Simulation summary

At the PET-OMAD-S (machine-learned potential) level, VMoN2 (P-6m2) shows a formation energy from the elements of -0.96 eV atom⁻¹.